First-principles data

compound & theory & smallest cross-interface atomic separation [Å] & interface dipole potential [eV] \\
\hline
Pm-3m NbIr3(100) on Fm-3m CdO(100) & r2SCAN+rVV10 & 1.93 & 1.55 \\
film of HfRu (100) (Pm-3m) on SrSb₂O₆ (10-12) (P-31m) & r2SCAN+rVV10 & 1.86 & -0.05 \\
film of Au (100) (Fm-3m) on ZnAl₂Te₄ (100) (I-4) & r2SCAN+rVV10 & 2.39 & -0.04 \\
film of WN (10-10) (P-6m2) on GaN (100) (F-43m) & r2SCAN+rVV10 & 1.77 & -2.47 \\
film of TiGe₂ (010) (Fddd) on RuAl₂ (111) (Fddd) & r2SCAN+rVV10 & 2.46 & 0.54 \\
film of Pt₂Si₃ (0001) (P6₃/mmc) on Al₂O₃ (100) (C2/m) & r2SCAN+rVV10 & 2.64 & 0.51 \\
film of TiAl (110) (P4/mmm) on Al₂O₃ (100) (C2/m) & r2SCAN+rVV10 & 2.22 & 1.27 \\
film of HfRu (110) (Pm-3m) on Zn₂SnO₄ (100) (Imma) [spinel (110)] & r2SCAN+rVV10 & 2.06 & 0.31 \\
film of Nb₃Sn (110) (Pm-3n) on InAs (110) (F-43m) & r2SCAN+rVV10 & 2.58 & -1.03 \\
film of Be (0001) (P6₃/mmc) on AlGaN₂ (010) (Pmc2₁) [wurtzite (10-10)] & r2SCAN+rVV10 & 1.66 & 0.93 \\
film of Pd₂B (010) (Pnnm) on CuInS₂ (110) (I-42d) & r2SCAN+rVV10 & 2.04 & -0.59 \\
film of CoAl (100) (Pm-3m) on ZnAs₂ (100) (P2₁/c) & r2SCAN+rVV10 & 2.26 & 0.49 \\